DFT results

1. Pd2Si (P6_3/mmc), at 6 gigapascals: GGA-PBE length of lattice vector a 4.174 Å, c 5.560 Å, crystallographic density Dx 9.539 g/cm³, nearest-neighbor distance averaged over all atoms 2.533 Å, average of the 11 shortest interatomic distances from the Si site 2.680 Å [measured: Pd2Si (Fe2P type, P-62m) at ambient pressure: density = 9.589 g/cm³ (X-ray density)]
2. Si5C3Ge2 (Imm2), +1% uniaxial strain along [001]: GGA-PBE length of lattice vector a 3.162 Å, length of lattice vector b 18.30 Å, c 4.743 Å, crystallographic density Dx 3.893 g/cm³, nearest-neighbor distance averaged over all atoms 2.017 Å, min. C–1NN distance 1.921 Å